RbF3 in Pnnm by r²SCAN+rVV10 -> net moment 0.00 μB per atom
Cd2OBr2 in #156 by r²SCAN+rVV10 with independent particles and r²SCAN+rVV10's gap -> electronic permittivity by independent particles 4.85, spread of the onset of absorption between polarisations 0.31 eV
HgCd2PoSe2 in #44 by r²SCAN -> energy of formation -0.48 eV per atom
TbSc4S5 in #87 by GGA-PBEsol -> bulk modulus 109 GPa
sodium yttrium oxide (NaYO2) in #194 by a calculation of effective masses (r²SCAN on HSE06's structure, without spin-orbit coupling) -> mean hole mass 2.10 mₑ, density-of-states mass of the electrons 0.46 mₑ, electron mass in the lightest direction 0.46 mₑ, electron mass in the heaviest direction 0.48 mₑ, electrons' distance to the next band at their edge 1.69 eV, density-of-states mass of the holes 7.96 mₑ
Na2V3O6F5 in #9 by HSE -> computed band gap 3.65 eV
NaIn(CO3)2 in C2/c by HSE -> electronic permittivity 2.61, lowest optical vibration at Γ 80 cm⁻¹, highest vibration at Γ, with the longitudinal shift 1663 cm⁻¹
InTeI in #14 by HSE -> computed least direct gap 2.30 eV
cubic cadmium peroxide by r²SCAN -> energy of formation -0.67 eV per atom
CaBeC in Pnma by a fit to the RPA's screening (on r²SCAN's bands) -> inverse range of the screening 1.28 Å⁻¹
NaSrPdH3 in #44 by r²SCAN -> density 4.14 g/cm³, cohesive energy 2.70 eV/atom, states at Fermi level 0.284 per eV per atom
ThCr2Si2-type LaNi2As2 by r²SCAN -> spin polarisation of the current, negative for the minority spin 0.0 %, lowest plasma frequency of any direction 4.04 eV, highest plasma frequency of any direction 4.65 eV, resistivity times mean free path 13.9 10⁻¹⁶ Ω m², resistivity times mean free path, along the best axis 12.2 10⁻¹⁶ Ω m², resistivity times mean free path, along the worst axis 14.8 10⁻¹⁶ Ω m²